{"compound": "CH6MnN10", "space_group": "P21/c", "method": "r2SCAN+rVV10", "mean Bader charge (Mn) [e]": 1.56, "mean Bader charge (C) [e]": 0.25, "mean Bader charge (N) [e]": -0.35, "mean Bader charge (H) [e]": 0.29}